Simulation summary

compound & system & theory & remark & result \\
\hline
SiO$_2$(101) (α-cristobalite, single SiOH: 4.9 nm⁻²) & C atom (in C8H11O2Si; bonded to 3 H and O; one of 2 alike) of the adsorbed product of the step O-H* + SiPh(OMe)3 → O-SiPh(OMe)2* + MeOH, coverage 0.61 per nm² & HSE06 ΔSCF on r2SCAN+rVV10 geometries & not checked against measurements; the product may have lower forms & C 1s CLS relative to the C bound to 3 H and O in gas-phase phenyltrimethoxysilane 0.07 eV \\
the aqueous cleavage of the Si-N bond of Si(OH)3-NHSi(OH)3 (a cluster model of silicon nitride) by HF with HCl & 3 further explicit waters, etchant at 1 mol/L, its parts already together, associative path & ωB97M-V/SMD//B3LYP-D4 & this method missed its lab check & Gibbs energy change ΔG for forming the prereaction complex from the separated reactants at 25 °C 8.0 kJ/mol; relative Gibbs energy of TS1 (Si-F bond forming and H transfer, 25 °C, separated reactants taken as zero) 10.6 kJ/mol; free energy ΔG of the reaction intermediate referenced to infinitely separated reactants (adduct, 25 °C) -33.0 kJ/mol; free energy of the second transition state (Si–N bond breaking) relative to the isolated reactants at 25 °C -18.2 kJ/mol; relative Gibbs energy of the post-reaction complex (25 °C, separated reactants as zero) -81.5 kJ/mol \\
adsorbate-free cubic-phase TaN(100) with structural distortion & surface Ta atom (bonded to 5 N, and to Cl of the adsorbate; 0.6 Å below the adsorbate-free surface's top heavy atom) beside the adsorbed product of the step MoO2Cl2 → MoO2Cl* + Cl*, coverage 0.65 per nm² & PBEsol ΔSCF on r2SCAN+rVV10 geometries & its lab check passed, but had no case like this; the thin slab distorts; the surface is metastable, as it has a lower form; the program warned about the relaxation's electronic state; the slab is probably too thin, so it may be 0.4 eV off; the product may have lower forms & ΔE$_B$(Ta 4f7/2) relative to the substrate line 0.07 eV \\
β-silicon nitride & Al–B defect pair (Al$_{Si}$–B$_{Si}$), in its lowest form at each charge & r²SCAN & its two charges lie on unlike sites or axes; not checked against measurements & (−1/0) CTL above the VBM 0.18 eV; pressure coefficient of ε(0/-1) − E$_V$ -12 meV/GPa; d[E$_C$ − ε(0/-1)]/dP 26 meV/GPa \\
breaking of the Si-N bond of SiF$_2$-NH in the cyclic cluster SiF$_2$NH(SiH$_2$NH)$_3$ (Si3N4 model) by the F⁻ anion in aqueous medium & 3 further explicit waters, etchant at 1 mol/L, an alternative to the lowest path found, associative path & LC-ωPBE-D3(BJ)/SMD//B3LYP-D4 & this method missed its lab check; ωB97M-V's Si-N barriers are far below those from measured etch rates & ΔG‡ at 25 °C (maximum rise in G from the reactants or any prior minimum) 64.9 kJ/mol \\
Au on Hf's site in amorphous Hf41Si11N48 & mean over sites & r²SCAN & not checked against measurements; a learned potential made the glass; some hops differ from the host atom's; sites were chosen for an easy hop of the host's atom & E$_b$(solute–V_Hf), neighbouring pair, positive for attraction -0.54 eV \\
a Ga vacancy near the interface of amorphous HfO2 on amorphous InGaZnO4 & 1.0 Å into the amorphous InGaZnO4 from interface 1 & HISS & one site in one model; a metastable level in HSE06; includes a wider rearrangement of the stack; an unsure charge correction; a broken-symmetry spin state; the same calculation in HSE06 missed its lab check & Fermi level above the amorphous InGaZnO$_4$ VBM at which charge states +4 and +3 have equal formation energy 1.86 eV; Fermi level above the amorphous InGaZnO$_4$ VBM at which charge states +2 and +1 have equal formation energy 2.05 eV; Fermi level above the amorphous InGaZnO$_4$ VBM at which charge states +1 and 0 have equal formation energy 1.25 eV \\
beryllium-doped wurtzite ZnO (25% of cation sites) & (0001) film at +2% biaxial strain, one quasi-random Zn36Be12O48 cell, uniform polarization reversal through the layered hexagonal structure & HSE06 on r2SCAN+rVV10 geometries & not checked against measurements & energy barrier for polarization reversal 187.0 meV per formula unit \\